Computed values

At the r2SCAN level, a LiYW2O8(011) slab (space group P2/c) (a half-occupied layer of Li2O2 termination above O) shows a mean tensile surface stress (τ11 + τ22)/2 of 1.3 N/m.
According to r2SCAN, a Zr4CN(110) slab (space group I41md) (2 Zr termination above CN) has a mean tensile surface stress (τ11 + τ22)/2 of 4.5 N/m.
At the r2SCAN+rVV10 level, a Ba3Sb2O(110) slab (space group Pbam) (Ba termination above O) shows a mean tensile surface stress (τ11 + τ22)/2 of 0.6 N/m.
At the r2SCAN level, the (110) surface of antiperovskite Yb3SnO (space group Pm-3m) (ending in half a plane of YbSnO over 2 Yb) shows a mean tensile surface stress (τ11 + τ22)/2 of 0.9 N/m.
According to r2SCAN+rVV10, a LaSb2(110) slab (space group Cmce) (LaSb2 termination above LaSb2) has a mean tensile surface stress (τ11 + τ22)/2 of 0.6 N/m.
At the r2SCAN level, a Ba5Sn3(112) slab (space group I4/mcm) (a half-occupied layer of Ba termination above Ba) shows a mean tensile surface stress (τ11 + τ22)/2 of 0.6 N/m.
At the r2SCAN level, a La4IrO7(010) slab (space group C2/m) (La4IrO7 termination above La4IrO7) shows a mean tensile surface stress (τ11 + τ22)/2 of 2.1 N/m.
At the r2SCAN+rVV10 level, a Ba5Bi3(10-11) slab (space group P63/mcm) (a half-occupied layer of Ba termination above Bi, Ba, BaBi, Ba, Bi, 2 Ba and Bi) shows a mean tensile surface stress (τ11 + τ22)/2 of 0.2 N/m.
At the r2SCAN level, a Sc5SiO5(010) slab (space group C2/m) (Sc5SiO5 termination above Sc5SiO5) shows a mean tensile surface stress (τ11 + τ22)/2 of 2.1 N/m.
According to r2SCAN, the (110) surface of Fe5Co (space group Cmmm) (ending in half a plane of Fe over Fe, Fe and Co) has a mean tensile surface stress (τ11 + τ22)/2 of 2.4 N/m.
According to r2SCAN, an Y2Ni2In(110) slab (space group Cmmm) (Y termination above Ni) has a mean tensile surface stress (τ11 + τ22)/2 of 1.5 N/m.
At the r2SCAN level, the (101) surface of HoIr2Si2 (space group P4/nmm) (ending in half a plane of Ho over IrSi) shows a mean tensile surface stress (τ11 + τ22)/2 of 2.3 N/m.